First-principles data

G0W0@ωB97X-D3(BJ)//ωB97X-D3(BJ) run on gaseous Rh(EtCp)2, name: bis(ethylcyclopentadienyl)rhodium (remark: not checked against measurements) finished: binding energy of occupied level 1, counted from the highest, with levels of like energy grouped = 4.8 eV, binding energy of occupied level 2, counted from the highest, with levels of like energy grouped = 7.7 eV, binding energy of occupied level 3, counted from the highest, with levels of like energy grouped = 8.0 eV, binding energy of occupied level 4, counted from the highest, with levels of like energy grouped = 8.1 eV, binding energy of occupied level 5, counted from the highest, with levels of like energy grouped = 8.2 eV, binding energy of occupied level 6, counted from the highest, with levels of like energy grouped = 8.3 eV
G0W0@ωB97X-D3(BJ)//ωB97X-D3(BJ) run on gaseous As(OEt)3, name: triethoxyarsine finished: binding energy of occupied level 1, counted from the highest, with levels of like energy grouped = 9.7 eV, binding energy of occupied level 2, counted from the highest, with levels of like energy grouped = 10.4 eV, binding energy of occupied level 3, counted from the highest, with levels of like energy grouped = 10.6 eV, binding energy of occupied level 4, counted from the highest, with levels of like energy grouped = 11.0 eV, binding energy of occupied level 5, counted from the highest, with levels of like energy grouped = 11.3 eV, binding energy of occupied level 6, counted from the highest, with levels of like energy grouped = 11.8 eV
G0W0@ωB97X-D3(BJ)//ωB97X-D3(BJ) run on gaseous SiCl(OSiH3), name: chloro(siloxo)silicon finished: binding energy of occupied level 1, counted from the highest, with levels of like energy grouped = 10.0 eV, binding energy of occupied level 2, counted from the highest, with levels of like energy grouped = 11.9 eV, binding energy of occupied level 3, counted from the highest, with levels of like energy grouped = 12.1 eV, binding energy of occupied level 4, counted from the highest, with levels of like energy grouped = 12.4 eV, binding energy of occupied level 5, counted from the highest, with levels of like energy grouped = 12.4 eV, binding energy of occupied level 6, counted from the highest, with levels of like energy grouped = 14.3 eV
G0W0@ωB97X-D3(BJ)//ωB97X-D3(BJ) run on gaseous SiFCl, name: chlorofluorosilylene finished: binding energy of occupied level 1, counted from the highest, with levels of like energy grouped = 10.6 eV, binding energy of occupied level 2, counted from the highest, with levels of like energy grouped = 12.5 eV, binding energy of occupied level 3, counted from the highest, with levels of like energy grouped = 12.7 eV, binding energy of occupied level 4, counted from the highest, with levels of like energy grouped = 15.3 eV, binding energy of occupied level 5, counted from the highest, with levels of like energy grouped = 16.4 eV, binding energy of occupied level 6, counted from the highest, with levels of like energy grouped = 18.9 eV
G0W0@ωB97X-D3(BJ)//ωB97X-D3(BJ) run on gaseous ReMe, name: methylrhenium (remark: not checked against measurements) finished: binding energy of occupied level 1, counted from the highest, with levels of like energy grouped = 6.6 eV, binding energy of occupied level 2, counted from the highest, with levels of like energy grouped = 8.7 eV, binding energy of occupied level 3, counted from the highest, with levels of like energy grouped = 9.2 eV, binding energy of occupied level 4, counted from the highest, with levels of like energy grouped = 11.0 eV, binding energy of occupied level 5, counted from the highest, with levels of like energy grouped = 11.5 eV, binding energy of occupied level 6, counted from the highest, with levels of like energy grouped = 14.2 eV
G0W0@ωB97X-D3(BJ)//ωB97X-D3(BJ) run on gaseous MnF, name: manganese monofluoride (remark: not checked against measurements) finished: binding energy of occupied level 1, counted from the highest, with levels of like energy grouped = 8.1 eV, binding energy of occupied level 2, counted from the highest, with levels of like energy grouped = 12.1 eV, binding energy of occupied level 3, counted from the highest, with levels of like energy grouped = 12.3 eV, binding energy of occupied level 4, counted from the highest, with levels of like energy grouped = 13.0 eV, binding energy of occupied level 5, counted from the highest, with levels of like energy grouped = 13.8 eV, binding energy of occupied level 6, counted from the highest, with levels of like energy grouped = 14.1 eV
G0W0@ωB97X-D3(BJ)//ωB97X-D3(BJ) run on gaseous CuBr, name: copper monobromide (remark: not checked against measurements) finished: binding energy of occupied level 1, counted from the highest, with levels of like energy grouped = 9.5 eV, binding energy of occupied level 2, counted from the highest, with levels of like energy grouped = 10.1 eV, binding energy of occupied level 3, counted from the highest, with levels of like energy grouped = 11.2 eV, binding energy of occupied level 4, counted from the highest, with levels of like energy grouped = 11.6 eV, binding energy of occupied level 5, counted from the highest, with levels of like energy grouped = 12.0 eV, binding energy of occupied level 6, counted from the highest, with levels of like energy grouped = 22.6 eV
G0W0@ωB97X-D3(BJ)//ωB97X-D3(BJ) run on gaseous Ti(NH2)4, name: tetraamidotitanium (remark: not checked against measurements) finished: binding energy of occupied level 1, counted from the highest, with levels of like energy grouped = 9.1 eV, binding energy of occupied level 2, counted from the highest, with levels of like energy grouped = 9.3 eV, binding energy of occupied level 3, counted from the highest, with levels of like energy grouped = 10.0 eV, binding energy of occupied level 4, counted from the highest, with levels of like energy grouped = 12.5 eV, binding energy of occupied level 5, counted from the highest, with levels of like energy grouped = 13.0 eV, binding energy of occupied level 6, counted from the highest, with levels of like energy grouped = 15.8 eV
G0W0@ωB97X-D3(BJ)//ωB97X-D3(BJ) run on gaseous C6H6, name: benzene finished: binding energy of occupied level 1, counted from the highest, with levels of like energy grouped = 9.3 eV, binding energy of occupied level 2, counted from the highest, with levels of like energy grouped = 12.4 eV, binding energy of occupied level 3, counted from the highest, with levels of like energy grouped = 12.7 eV, binding energy of occupied level 4, counted from the highest, with levels of like energy grouped = 14.6 eV, binding energy of occupied level 5, counted from the highest, with levels of like energy grouped = 15.1 eV, binding energy of occupied level 6, counted from the highest, with levels of like energy grouped = 15.9 eV
G0W0@ωB97X-D3(BJ)//ωB97X-D3(BJ) run on gaseous BrF4, name: bromine tetrafluoride (remark: not checked against measurements) finished: binding energy of occupied level 1, counted from the highest, with levels of like energy grouped = 12.5 eV, binding energy of occupied level 2, counted from the highest, with levels of like energy grouped = 13.7 eV, binding energy of occupied level 3, counted from the highest, with levels of like energy grouped = 14.0 eV, binding energy of occupied level 4, counted from the highest, with levels of like energy grouped = 15.0 eV, binding energy of occupied level 5, counted from the highest, with levels of like energy grouped = 15.4 eV, binding energy of occupied level 6, counted from the highest, with levels of like energy grouped = 15.9 eV
G0W0@ωB97X-D3(BJ)//ωB97X-D3(BJ) run on gaseous Ru(NH2), name: amidoruthenium (remark: not checked against measurements) finished: binding energy of occupied level 1, counted from the highest, with levels of like energy grouped = 7.1 eV, binding energy of occupied level 2, counted from the highest, with levels of like energy grouped = 7.4 eV, binding energy of occupied level 3, counted from the highest, with levels of like energy grouped = 7.4 eV, binding energy of occupied level 4, counted from the highest, with levels of like energy grouped = 8.4 eV, binding energy of occupied level 5, counted from the highest, with levels of like energy grouped = 8.7 eV, binding energy of occupied level 6, counted from the highest, with levels of like energy grouped = 9.2 eV
G0W0@ωB97X-D3(BJ)//ωB97X-D3(BJ) run on gaseous Ge(SiMe3)Cl3, name: trichloro(trimethylsilyl)germane finished: binding energy of occupied level 1, counted from the highest, with levels of like energy grouped = 10.2 eV, binding energy of occupied level 2, counted from the highest, with levels of like energy grouped = 11.5 eV, binding energy of occupied level 3, counted from the highest, with levels of like energy grouped = 11.8 eV, binding energy of occupied level 4, counted from the highest, with levels of like energy grouped = 12.1 eV, binding energy of occupied level 5, counted from the highest, with levels of like energy grouped = 12.8 eV, binding energy of occupied level 6, counted from the highest, with levels of like energy grouped = 13.7 eV
G0W0@ωB97X-D3(BJ)//ωB97X-D3(BJ) run on gaseous SiH3(OPh), name: (phenoxy)silane finished: binding energy of occupied level 1, counted from the highest, with levels of like energy grouped = 8.7 eV, binding energy of occupied level 2, counted from the highest, with levels of like energy grouped = 9.4 eV, binding energy of occupied level 3, counted from the highest, with levels of like energy grouped = 11.7 eV, binding energy of occupied level 4, counted from the highest, with levels of like energy grouped = 11.9 eV, binding energy of occupied level 5, counted from the highest, with levels of like energy grouped = 12.6 eV, binding energy of occupied level 6, counted from the highest, with levels of like energy grouped = 12.8 eV
G0W0@ωB97X-D3(BJ)//ωB97X-D3(BJ) run on gaseous AlCl(OH2), name: aquachloroaluminium finished: binding energy of occupied level 1, counted from the highest, with levels of like energy grouped = 8.4 eV
G0W0@ωB97X-D3(BJ)//ωB97X-D3(BJ) run on gaseous Zn(NCO)2, name: bis(isocyanato)zinc finished: binding energy of occupied level 1, counted from the highest, with levels of like energy grouped = 11.1 eV
G0W0@ωB97X-D3(BJ)//ωB97X-D3(BJ) run on gaseous InCl(OH)2, name: chlorodihydroxoindium finished: binding energy of occupied level 1, counted from the highest, with levels of like energy grouped = 11.7 eV
G0W0@ωB97X-D3(BJ)//ωB97X-D3(BJ) run on gaseous MoO2S, name: dioxosulfidomolybdenum (remark: not checked against measurements) finished: binding energy of occupied level 1, counted from the highest, with levels of like energy grouped = 9.9 eV, binding energy of occupied level 2, counted from the highest, with levels of like energy grouped = 10.4 eV, binding energy of occupied level 3, counted from the highest, with levels of like energy grouped = 11.3 eV, binding energy of occupied level 4, counted from the highest, with levels of like energy grouped = 11.7 eV, binding energy of occupied level 5, counted from the highest, with levels of like energy grouped = 13.2 eV, binding energy of occupied level 6, counted from the highest, with levels of like energy grouped = 13.4 eV
G0W0@ωB97X-D3(BJ)//ωB97X-D3(BJ) run on gaseous YCp2, name: bis(cyclopentadienyl)yttrium (remark: not checked against measurements) finished: binding energy of occupied level 1, counted from the highest, with levels of like energy grouped = 4.9 eV, binding energy of occupied level 2, counted from the highest, with levels of like energy grouped = 8.6 eV, binding energy of occupied level 3, counted from the highest, with levels of like energy grouped = 9.0 eV, binding energy of occupied level 4, counted from the highest, with levels of like energy grouped = 12.6 eV, binding energy of occupied level 5, counted from the highest, with levels of like energy grouped = 13.0 eV, binding energy of occupied level 6, counted from the highest, with levels of like energy grouped = 13.4 eV
G0W0@ωB97X-D3(BJ)//ωB97X-D3(BJ) run on gaseous Ru(acac)2(CO), name: bis(acetylacetonato)(carbonyl)ruthenium (remark: not checked against measurements) finished: binding energy of occupied level 1, counted from the highest, with levels of like energy grouped = 7.5 eV, binding energy of occupied level 2, counted from the highest, with levels of like energy grouped = 7.9 eV, binding energy of occupied level 3, counted from the highest, with levels of like energy grouped = 8.6 eV, binding energy of occupied level 4, counted from the highest, with levels of like energy grouped = 8.8 eV, binding energy of occupied level 5, counted from the highest, with levels of like energy grouped = 9.4 eV, binding energy of occupied level 6, counted from the highest, with levels of like energy grouped = 9.8 eV
G0W0@ωB97X-D3(BJ)//ωB97X-D3(BJ) run on gaseous AsMe2(SMe), name: (methanethiolato)dimethylarsine finished: binding energy of occupied level 1, counted from the highest, with levels of like energy grouped = 8.6 eV, binding energy of occupied level 2, counted from the highest, with levels of like energy grouped = 9.1 eV, binding energy of occupied level 3, counted from the highest, with levels of like energy grouped = 10.9 eV, binding energy of occupied level 4, counted from the highest, with levels of like energy grouped = 11.5 eV, binding energy of occupied level 5, counted from the highest, with levels of like energy grouped = 12.4 eV, binding energy of occupied level 6, counted from the highest, with levels of like energy grouped = 14.1 eV
G0W0@ωB97X-D3(BJ)//ωB97X-D3(BJ) run on gaseous BH, name: boron monohydride finished: binding energy of occupied level 1, counted from the highest, with levels of like energy grouped = 9.7 eV, binding energy of occupied level 2, counted from the highest, with levels of like energy grouped = 17.3 eV
G0W0@ωB97X-D3(BJ)//ωB97X-D3(BJ) run on gaseous RhF6, name: rhodium hexafluoride (remark: not checked against measurements) finished: binding energy of occupied level 1, counted from the highest, with levels of like energy grouped = 14.8 eV, binding energy of occupied level 2, counted from the highest, with levels of like energy grouped = 15.4 eV, binding energy of occupied level 3, counted from the highest, with levels of like energy grouped = 15.8 eV, binding energy of occupied level 4, counted from the highest, with levels of like energy grouped = 16.2 eV, binding energy of occupied level 5, counted from the highest, with levels of like energy grouped = 16.8 eV, binding energy of occupied level 6, counted from the highest, with levels of like energy grouped = 17.2 eV
G0W0@ωB97X-D3(BJ)//ωB97X-D3(BJ) run on gaseous InF(OH), name: fluoro(hydroxo)indium (remark: not checked against measurements) finished: binding energy of occupied level 1, counted from the highest, with levels of like energy grouped = 9.3 eV, binding energy of occupied level 2, counted from the highest, with levels of like energy grouped = 11.6 eV, binding energy of occupied level 3, counted from the highest, with levels of like energy grouped = 11.9 eV, binding energy of occupied level 4, counted from the highest, with levels of like energy grouped = 13.2 eV, binding energy of occupied level 5, counted from the highest, with levels of like energy grouped = 13.4 eV, binding energy of occupied level 6, counted from the highest, with levels of like energy grouped = 13.9 eV
G0W0@ωB97X-D3(BJ)//ωB97X-D3(BJ) run on gaseous Sn(CH2tBu)Cl3, name: trichloro(neopentyl)tin finished: binding energy of occupied level 1, counted from the highest, with levels of like energy grouped = 10.8 eV
G0W0@ωB97X-D3(BJ)//ωB97X-D3(BJ) run on gaseous WCp(CO)2, name: dicarbonyl(cyclopentadienyl)tungsten (remark: not checked against measurements; a ground state's spin is unsure) finished: binding energy of occupied level 1, counted from the highest, with levels of like energy grouped = 7.2 eV, binding energy of occupied level 2, counted from the highest, with levels of like energy grouped = 7.3 eV, binding energy of occupied level 3, counted from the highest, with levels of like energy grouped = 7.9 eV, binding energy of occupied level 4, counted from the highest, with levels of like energy grouped = 8.1 eV, binding energy of occupied level 5, counted from the highest, with levels of like energy grouped = 8.1 eV, binding energy of occupied level 6, counted from the highest, with levels of like energy grouped = 9.9 eV
G0W0@ωB97X-D3(BJ)//ωB97X-D3(BJ) run on gaseous Et2O, name: diethyl ether finished: binding energy of occupied level 1, counted from the highest, with levels of like energy grouped = 10.0 eV, binding energy of occupied level 2, counted from the highest, with levels of like energy grouped = 11.8 eV, binding energy of occupied level 3, counted from the highest, with levels of like energy grouped = 12.6 eV, binding energy of occupied level 4, counted from the highest, with levels of like energy grouped = 12.6 eV, binding energy of occupied level 5, counted from the highest, with levels of like energy grouped = 13.5 eV, binding energy of occupied level 6, counted from the highest, with levels of like energy grouped = 14.2 eV
G0W0@ωB97X-D3(BJ)//ωB97X-D3(BJ) run on gaseous Ir(OMe)3, name: trimethoxoiridium (remark: not checked against measurements) finished: binding energy of occupied level 1, counted from the highest, with levels of like energy grouped = 8.1 eV, binding energy of occupied level 2, counted from the highest, with levels of like energy grouped = 8.3 eV, binding energy of occupied level 3, counted from the highest, with levels of like energy grouped = 10.7 eV, binding energy of occupied level 4, counted from the highest, with levels of like energy grouped = 11.3 eV, binding energy of occupied level 5, counted from the highest, with levels of like energy grouped = 11.9 eV, binding energy of occupied level 6, counted from the highest, with levels of like energy grouped = 12.7 eV
G0W0@ωB97X-D3(BJ)//ωB97X-D3(BJ) run on gaseous Mo(EtCp), name: (ethylcyclopentadienyl)molybdenum (remark: not checked against measurements) finished: binding energy of occupied level 1, counted from the highest, with levels of like energy grouped = 6.0 eV, binding energy of occupied level 2, counted from the highest, with levels of like energy grouped = 6.1 eV, binding energy of occupied level 3, counted from the highest, with levels of like energy grouped = 7.7 eV, binding energy of occupied level 4, counted from the highest, with levels of like energy grouped = 7.9 eV, binding energy of occupied level 5, counted from the highest, with levels of like energy grouped = 8.4 eV, binding energy of occupied level 6, counted from the highest, with levels of like energy grouped = 8.6 eV
G0W0@ωB97X-D3(BJ)//ωB97X-D3(BJ) run on gaseous MoF6, name: molybdenum hexafluoride (remark: not checked against measurements) finished: binding energy of occupied level 1, counted from the highest, with levels of like energy grouped = 15.5 eV, binding energy of occupied level 2, counted from the highest, with levels of like energy grouped = 16.2 eV, binding energy of occupied level 3, counted from the highest, with levels of like energy grouped = 16.9 eV, binding energy of occupied level 4, counted from the highest, with levels of like energy grouped = 18.0 eV, binding energy of occupied level 5, counted from the highest, with levels of like energy grouped = 18.8 eV, binding energy of occupied level 6, counted from the highest, with levels of like energy grouped = 19.7 eV
G0W0@ωB97X-D3(BJ)//ωB97X-D3(BJ) run on gaseous In(OH2), name: aquaindium (remark: not checked against measurements) finished: binding energy of occupied level 1, counted from the highest, with levels of like energy grouped = 4.9 eV, binding energy of occupied level 2, counted from the highest, with levels of like energy grouped = 9.7 eV, binding energy of occupied level 3, counted from the highest, with levels of like energy grouped = 10.5 eV, binding energy of occupied level 4, counted from the highest, with levels of like energy grouped = 13.6 eV, binding energy of occupied level 5, counted from the highest, with levels of like energy grouped = 15.9 eV, binding energy of occupied level 6, counted from the highest, with levels of like energy grouped = 19.9 eV
G0W0@ωB97X-D3(BJ)//ωB97X-D3(BJ) run on gaseous Hf(vinyl)Cl3, name: trichloro(vinyl)hafnium (remark: not checked against measurements) finished: binding energy of occupied level 1, counted from the highest, with levels of like energy grouped = 10.7 eV, binding energy of occupied level 2, counted from the highest, with levels of like energy grouped = 10.8 eV, binding energy of occupied level 3, counted from the highest, with levels of like energy grouped = 11.9 eV, binding energy of occupied level 4, counted from the highest, with levels of like energy grouped = 12.3 eV, binding energy of occupied level 5, counted from the highest, with levels of like energy grouped = 12.7 eV, binding energy of occupied level 6, counted from the highest, with levels of like energy grouped = 13.3 eV
G0W0@ωB97X-D3(BJ)//ωB97X-D3(BJ) run on gaseous CoHF, name: fluorohydridocobalt (remark: not checked against measurements) finished: binding energy of occupied level 1, counted from the highest, with levels of like energy grouped = 11.5 eV, binding energy of occupied level 2, counted from the highest, with levels of like energy grouped = 11.7 eV, binding energy of occupied level 3, counted from the highest, with levels of like energy grouped = 11.8 eV, binding energy of occupied level 4, counted from the highest, with levels of like energy grouped = 13.2 eV, binding energy of occupied level 5, counted from the highest, with levels of like energy grouped = 14.0 eV, binding energy of occupied level 6, counted from the highest, with levels of like energy grouped = 14.5 eV